DFT results

Task: estimate the DFT-PBEsol result for ordered CdSe0.2Te0.8 (space group R3m).
Answer: lattice constant a 4.538 Å, unit cell dimension c 55.49 Å, mass density 5.798 g/cm³ and avg. NN distance rNN 2.757 Å

Task: estimate the DFT-PBEsol result for Ge3S2Se (space group P-3m1) (remark: without LO-TO splitting).
Answer: maximum zone-center phonon frequency (no LO-TO splitting) 252 cm⁻¹